Calculated properties

amorphous oxide with a metal composition of In:Ga:Zn = 2:1:2, In atom (bonded to 6 O; 3.17 Å from the defect) at an O vacancy holding two H (charge +2; as one H on metal and a hydroxyl; the missing O was bonded to 2 In and 1 Zn; nearest metals In at 1.8 Å, Zn at 2.5 Å, Zn at 2.7 Å, In at 2.8 Å and Zn at 3.2 Å) by r2SCAN (remark: not checked against measurements; a learned potential made the glass; the structure isn't a minimum in HSE06; includes a lasting rearrangement of the glass; without the cell's charged background, about 0.2 eV higher per unit of positive charge; with the core hole its sign may differ) => ΔE_B(In 1s, initial state) with respect to the pristine-film In average 0.39 eV, initial-state indium 1s core-electron binding energy minus that of the same atom without the defect 0.06 eV
[Hg(C3H4N2)2(H2O)2]²⁺ dissolved in water, seesaw, singlet, ligand bound by 2 ring N, protonated at ring N ×2; ligand, in any protonation state: pyrazole by ωB97M-V/SMD//B3LYP-D4 with 12 explicit outer waters => net IAO charge on the outer-sphere waters 0.33 e
reactant complex of the gas-phase reaction Ru(C2H5)Cp(CO)2 + Si(OH)3(Si(OH)3) → Ru(Si(OH)3)(C2H5)(CO)2 + Si(OH)3(cyclo[CHCHCHCHCH]), singlet; second reactant: a molecular model of an oxygen vacancy, which is an Si-Si bond; surface modeled: silica by ωB97M-V//ωB97X-D3(BJ) (remark: not checked against measurements) => relative enthalpy ΔH at 298 K (isolated reactants taken as zero) -33.5 kJ mol⁻¹
the reaction Ir(EtCp)(cod)* → Ir(cyclo[CCH2CH2CHCHCH2CH2CH])(EtCp)* + H* on Ir(211) precovered with 1.1 (EtCp) per nm², 1.82 nm² cell, cod: 1,5-cyclooctadiene by optB88-vdW//rev-vdW-DF2 (remark: the same calculation in rev-vdW-DF2 missed its lab check on clean surfaces' barriers; the barrier may be far too high, as the path may not begin at the reactant's lowest pose; the layer rearranges into a higher form than its reference, and a lower one may exist; the search may have missed a lower arrangement of the layer; any barrier to entering the layer is left out) => saddle-point energy with respect to the gaseous reactant -2.70 eV